Calculated properties

Q: What does harmonic transition-state theory on optB88-vdW//rev-vdW-DF2 give for MoO(NH)Cl4* → MoOCl4* + NH* on the Mo/N-terminated β-Mo2N(001) surface (remark: the same calculation in rev-vdW-DF2 missed its lab check on barriers)?
A: The base-10 logarithm of the forward reaction rate constant in s⁻¹ at 200 °C is 8.0, the base-10 logarithm of the forward reaction rate constant in s⁻¹ at 300 °C is 8.8, the base-10 logarithm of the forward reaction rate constant in s⁻¹ at 400 °C is 9.3 and the log10 of the site-normalized backward rate constant in s⁻¹ at unit coverages, 300 °C is -10.5.

Task: estimate the harmonic transition-state theory on RPBE//rev-vdW-DF2 result for the elementary step SiHOCH(CH3)2* + * → SiOCH(CH3)2* + H* on C54-TiSi2(111) with Si termination.
Answer: base-10 logarithm of the forward reaction rate constant in s⁻¹ at 200 °C 6.1, base-10 logarithm of the forward reaction rate constant in s⁻¹ at 300 °C 7.4, base-10 logarithm of the forward reaction rate constant in s⁻¹ at 400 °C 8.2 and log10 of the site-normalized backward rate constant in s⁻¹ at unit coverages, 300 °C 9.6

Task: estimate the harmonic transition-state theory on RPBE//rev-vdW-DF2 result for Co(CH2CHCH2)(CO)3* → Co(CH2CHCH)(CO)3* + H* on Co/Si-terminated CoSi(100).
Answer: base-10 logarithm of the forward reaction rate constant in s⁻¹ at 200 °C 11.9, base-10 logarithm of the forward reaction rate constant in s⁻¹ at 300 °C 12.3, base-10 logarithm of the forward reaction rate constant in s⁻¹ at 400 °C 12.5, log10 of the site-normalized backward rate constant in s⁻¹ at unit coverages, 300 °C 9.5 and log10 of the reaction probability per gas-surface collision at 300 °C -6.2

Task: estimate the harmonic transition-state theory on r2SCAN+rVV10//rev-vdW-DF2 result for the reaction CH3NC* → CH2NC* + H* on Mo(110) (remark: the same calculation in rev-vdW-DF2 missed its lab check on barriers).
Answer: base-10 logarithm of the forward reaction rate constant in s⁻¹ at 200 °C 3.5, base-10 logarithm of the forward reaction rate constant in s⁻¹ at 300 °C 5.1, base-10 logarithm of the forward reaction rate constant in s⁻¹ at 400 °C 6.3 and log10 of the site-normalized backward rate constant in s⁻¹ at unit coverages, 300 °C 4.3

Q: What does harmonic transition-state theory on rev-vdW-DF2 give for the reaction cyclo[CH(SiI)CHCHCHCH]* → (Cp)* + SiI* on Sc/Si-terminated ScSi(010) (axes c < a < b) (remark: this method missed its lab check on barriers; the path may rise further; a lower path, on which other bonds change too, may exist; the barrier may be far too high, as the path may not begin at the reactant's lowest pose; only an estimate, as no saddle converged)?
A: The base-10 logarithm of the forward reaction rate constant in s⁻¹ at 200 °C is 4.3, the base-10 logarithm of the forward reaction rate constant in s⁻¹ at 300 °C is 5.6 and the base-10 logarithm of the forward reaction rate constant in s⁻¹ at 400 °C is 6.5.

Task: estimate the harmonic transition-state theory on RPBE//rev-vdW-DF2 result for NO* → N* + O* on Ru(10-11).
Answer: base-10 logarithm of the forward reaction rate constant in s⁻¹ at 200 °C 11.6, base-10 logarithm of the forward reaction rate constant in s⁻¹ at 300 °C 11.9, base-10 logarithm of the forward reaction rate constant in s⁻¹ at 400 °C 12.1 and log10 of the site-normalized backward rate constant in s⁻¹ at unit coverages, 300 °C -7.5

Task: estimate the harmonic transition-state theory on RPBE//rev-vdW-DF2 result for SiF3N(CH3)2* → N(CH3)2* + SiF3* on Si-terminated tetragonal WSi2(112) (remark: the reactant is unbound in this method, so this means little).
Answer: base-10 logarithm of the forward reaction rate constant in s⁻¹ at 200 °C 3.9, base-10 logarithm of the forward reaction rate constant in s⁻¹ at 300 °C 5.3 and base-10 logarithm of the forward reaction rate constant in s⁻¹ at 400 °C 6.3

Q: What does harmonic transition-state theory on r2SCAN+rVV10//rev-vdW-DF2 give for the reaction Hf(NH)Cl* → HfNCl* + H* on Hf/N-terminated HfN(100) (remark: the same calculation in rev-vdW-DF2 missed its lab check on barriers; the program warned about an electronic state; the barrier may be too low, as DFT didn't follow the whole path)?
A: The base-10 logarithm of the forward reaction rate constant in s⁻¹ at 200 °C is 1.6, the base-10 logarithm of the forward reaction rate constant in s⁻¹ at 300 °C is 3.6, the base-10 logarithm of the forward reaction rate constant in s⁻¹ at 400 °C is 5.0 and the log10 of the site-normalized backward rate constant in s⁻¹ at unit coverages, 300 °C is 5.2.